hydrogen-terminated silicon (100)-(2×1) with singly capped dimer atoms and 0.8 × 10¹⁴ cm⁻² of fluorine in place of hydrogen, recoil ejection of SiF from the surface, whole SiF group kicked along the outward surface normal, 3 Si–Si bonds to the surface, group's Si atom 1.51 Å below the topmost atom, 1.18 nm² cell, 0 K / RPBE on r²SCAN geometries (remark: the same calculation in r2SCAN missed its lab check on differences between elements' cohesive energies) / frozen-atom removal energy (to take neutral SiF far away with every atom frozen) 5.70 eV